Compound	Symmetry	Case	Theory	Result
Li4CaP2	No. 166	-	DFT-r2SCAN	shear elastic modulus 41 GPa; Young's modulus 95 GPa
Sr8V6O19	C2/m	neutral O vacancy, O-rich	DFT-r2SCAN	formation energy E_f 3.9 eV
TiWSi	No. 62	-	DFT-r2SCAN	root mean square Fermi velocity 3.85 10⁵ m/s; plasma frequency along the a axis 3.66 eV; plasma frequency for light polarized along b 2.78 eV; Drude plasma frequency for E ∥ c 3.29 eV
CaSb2Te4	No. 166	-	DFT-r2SCAN	formation enthalpy -0.6 eV per atom
Ca2CeO4	No. 55	(010) surface plane	the study of adsorption in HSE06+D4 (starting from r2SCAN's structures)	H adsorption energy (HSE06+D4) -0.21 eV
ZrCoSi	No. 62	-	DFT-r2SCAN	root mean square Fermi velocity 2.08 10⁵ m/s; plasma frequency along the a axis 1.88 eV; plasma frequency for light polarized along b 1.80 eV; Drude plasma frequency for E ∥ c 1.86 eV
Mg16Hf7NbO32	No. 12	-	DFT-r2SCAN	mass density 5.23 g/cc; energy relative to competing phases 97 meV/atom; E_coh per atom 6.20 eV per atom
LaAu	No. 63	-	DFT-r2SCAN	formation enthalpy -0.9 eV per atom
Ti3C2	No. 164	-	DFT-r2SCAN	shear elastic modulus 52 GPa; Young's modulus 141 GPa
Si2Se	No. 63	-	DFT-PBEsol	formation enthalpy -0.2 eV per atom
CsBi4Se7	No. 12	-	r2SCAN+rVV10	shear elastic modulus 14 GPa; Young's modulus 35 GPa
chalcopyrite CuBSe2	I-42d	-	DFT-r2SCAN	formation enthalpy -0.2 eV per atom
chalcopyrite MgSnAs2	-	-	HSEsol	calculated min. direct gap 1.28 eV; mass density 4.50 g/cc; energy relative to competing phases -25 meV/atom
Al2BiP	No. 122	-	DD-r2SCANH with spin-orbit coupling	difference between the lowest direct and fundamental band gaps (E_dir − Eg) in DD-r2SCANH 0.00 eV
CaPdZn	Pnma	(010) surface	the study of adsorption in the RPA (on RPBE's orbitals and structures)	RPA energy of H at the top site relative to its most stable non-top site 0.28 eV
BaPt4GaGe	No. 65	(311) surface plane	r2SCAN+rVV10	surface energy per unit area 1.2 J/m^2